Computed values

* In2Al6Sb5As3 (P3m1), -0.5% biaxial strain in the (0001) plane: r2SCAN onset energy of strong light absorption (abs. coeff. 10/μm) 2.490 eV, R at 589 nm 33.82 %, n(589 nm) 3.767, imaginary part of the refractive index at 589 nm 0.208, n(193 nm) 1.075, imaginary part of the refractive index at 193 nm 2.395
* lanthanum cadmium oxide (La2CdO4) (Cmce): HSE06 onset energy of strong light absorption (abs. coeff. 10/μm) 5.321 eV, R at 589 nm 13.23 %, n(589 nm) 2.143, imaginary part of the refractive index at 589 nm 0.000, n(193 nm) 3.057, imaginary part of the refractive index at 193 nm 0.845
* barium copper tin fluoride (BaCuSnF6) (C2): PBEsol onset energy of strong light absorption (abs. coeff. 10/μm) 3.848 eV, R at 589 nm 7.084 %, n(589 nm) 1.725, imaginary part of the refractive index at 589 nm 0.007, n(193 nm) 1.511, imaginary part of the refractive index at 193 nm 0.263
* MoW2S2Se2Te2 (P3m1), -3% biaxial strain in the (0001) plane: HSE06+D3(BJ) onset energy of strong light absorption (abs. coeff. 10/μm) 1.288 eV, R at 589 nm 36.54 %, n(589 nm) 4.004, imaginary part of the refractive index at 589 nm 0.445, n(193 nm) 2.085, imaginary part of the refractive index at 193 nm 2.372
* KCO2H (Cmcm), -2% biaxial strain in the (100) plane: r2SCAN onset energy of strong light absorption (abs. coeff. 10/μm) 6.052 eV, R at 589 nm 4.926 %, n(589 nm) 1.571, imaginary part of the refractive index at 589 nm 0.000, n(193 nm) 2.036, imaginary part of the refractive index at 193 nm 0.705
* GeSe2 (P41212), +4.5% shear strain between [100] and [001]: PBEsol onset energy of strong light absorption (abs. coeff. 10/μm) 1.645 eV, R at 589 nm 40.86 %, n(589 nm) 3.768, imaginary part of the refractive index at 589 nm 1.659, n(193 nm) 1.816, imaginary part of the refractive index at 193 nm 2.008; vs expt.: unstrained GeSe2 (phase not stated): refractive index 2.65 (at 589 nm, least principal value)
* Y2SiCrO8 (I-4): r2SCAN onset energy of strong light absorption (abs. coeff. 10/μm) 2.085 eV, R at 589 nm 21.02 %, n(589 nm) 2.587, imaginary part of the refractive index at 589 nm 0.485, n(193 nm) 2.264, imaginary part of the refractive index at 193 nm 0.559
* NaHSe (P4/nmm): N12 onset energy of strong light absorption (abs. coeff. 10/μm) 4.345 eV, R at 589 nm 12.49 %, n(589 nm) 2.093, imaginary part of the refractive index at 589 nm 0.000, n(193 nm) 1.791, imaginary part of the refractive index at 193 nm 1.590